Calculated properties

Au5Ag (P-62m) by DFT-LDA -> formation energy 0.0 eV per atom